At the r2SCAN+rVV10 level, Sn2TiS6 (No. 12) shows a frequency of the lowest Γ-point optical mode (negative values denote imaginary frequencies) of -109.9 cm⁻¹. According to r²SCAN, LaBiSc2O6 (No. 44) has a density of 6.677 g/cm3, an average nearest-neighbor distance ⟨d_NN⟩ of 2.128 Å, an a-axis length of 5.695 Å, a b-axis length of 8.069 Å, a c-axis length of 5.778 Å and an average nearest-neighbor distance at the 6-coordinate Sc site of 2.099 Å. At the SevenNet-0+D3(BJ) (machine-learned potential) level, In3Al2As2Sb3 (R3m) shows an E_form of -0.12 eV/atom. According to PBEsol, Cd3SnTe4 (No. 121) has a theoretical E_g^dir of 1.445 eV.